DFT results

r2SCAN + T-matrix and Boltzmann transport run on wurtzite ZnO (P63mc), Pb_{Zn}, neutral defects at 1e20 cm⁻³ (remark: this method missed its lab check) finished: mean phonon-defect scattering rate from the mass change alone (1.5 THz) = 13 ns⁻¹, mean phonon-defect scattering rate from the mass change alone (2 THz) = 100 ns⁻¹, mean phonon-defect scattering rate from the mass change alone (3 THz) = 29 ns⁻¹, mean phonon-defect scattering rate from the mass change alone (4 THz) = 27 ns⁻¹
PBEsol (partly with r2SCAN force constants) + T-matrix and Boltzmann transport run on wurtzite InN, Zr_{In}, q = +1, defect density 1×10²⁰ cm⁻³, without phonon-carrier scattering (remark: the same calculation in r2SCAN missed its lab check on dopants that give free carriers; the host's gap nearly or wholly closes in this functional) finished: mean phonon-defect scattering rate from the mass change alone (0.5 THz) = 0.00091 ns⁻¹, mean phonon-defect scattering rate from the mass change alone (1 THz) = 0.015 ns⁻¹, mean phonon-defect scattering rate from the mass change alone (1.5 THz) = 0.080 ns⁻¹, mean phonon-defect scattering rate from the mass change alone (2 THz) = 0.30 ns⁻¹, mean phonon-defect scattering rate from the mass change alone (3 THz) = 3.2 ns⁻¹, mean phonon-defect scattering rate from the mass change alone (4 THz) = 5.8 ns⁻¹
PBEsol (partly with r2SCAN force constants) + T-matrix and Boltzmann transport run on bixbyite In2O3, Pb_{In}, In(C2) site, q = +1, without phonon-carrier scattering, n_def = 1e20 cm⁻³ (remark: the same calculation in r2SCAN missed its lab check on dopants that give free carriers) finished: mean phonon-defect scattering rate from the mass change alone (0.5 THz) = 0.011 ns⁻¹, mean phonon-defect scattering rate from the mass change alone (1 THz) = 0.21 ns⁻¹, mean phonon-defect scattering rate from the mass change alone (1.5 THz) = 1.4 ns⁻¹, mean phonon-defect scattering rate from the mass change alone (2 THz) = 7.4 ns⁻¹, mean phonon-defect scattering rate from the mass change alone (3 THz) = 35 ns⁻¹, mean phonon-defect scattering rate from the mass change alone (4 THz) = 30 ns⁻¹
r2SCAN + T-matrix and Boltzmann transport run on BN (F-43m), Fe on B's site, charge -1, 4 unpaired electrons, no free-carrier scattering, 1e20 defects/cm³ (remark: this method missed its lab check on dopants that give free carriers; leaves out scattering by the defect's spin or reorientation) finished: mean phonon-defect scattering rate from the mass change alone (3 THz) = 0.34 ns⁻¹, mean phonon-defect scattering rate from the mass change alone (4 THz) = 1.3 ns⁻¹, mean phonon-defect scattering rate from the mass change alone (6 THz) = 12 ns⁻¹, mean phonon-defect scattering rate from the mass change alone (8 THz) = 120 ns⁻¹, mean phonon-defect scattering rate from the mass change alone (12 THz) = 160 ns⁻¹, mean phonon-defect scattering rate from the mass change alone (16 THz) = 69 ns⁻¹